Within TM, Ag$_2$In$_2$SSe$_3$ in C2 (remark: doubtful: this method may have relaxed the cell to another structure than the given one) is found to have an E$_{form}$ of -0.35 eV per atom. A free-standing 2D crystal of GeSbTe$_3$ in R3m (1 layer thick) was studied in rVV10, where its E$_{form}$ equals 0.02 eV per atom. Within MACE-MPA-0 (machine-learned potential), BaSrRhO$_3$ in C2/m (remark: without LO-TO splitting) is found to have a highest-frequency Γ mode without LO–TO splitting of 564 cm^-1. Within GGA-PBEsol, MgCuZn$_2$Se$_4$ in I$\bar{4}$2m is found to have a softest optical mode frequency at q = 0 (negative if unstable) of 68.52 cm^-1. Within r2SCAN meta-GGA, a neutral Si-on-S antisite in V2SiN2S2 in P-6m2 (28-atom cell) (remark: doubtful: the moment doesn't fit the electron count, so bands are partly filled on this k-mesh) is found to have a calculated energy separation between the highest filled and lowest empty states of 0.000 eV. Within r2SCAN meta-GGA, the LaPTe(010) surface in Pnma (4.0 Å thick) is found to have a surface energy σ of 0.56 J/m². KNi2TeSe in Cmcm was studied in GGA-PBEsol, where its near-Fermi-level density of states (DOS, window half-width ≈ 0.4 eV) equals 0.872 states/eV per atom and its highest Γ-point phonon frequency of the simulation cell equals 244.9 cm^-1. the Pt$_2$Sn(100) surface in I4/mmm (5.9 Å thick) was studied in GGA-PBEsol, where its workfunction equals 4.96 eV.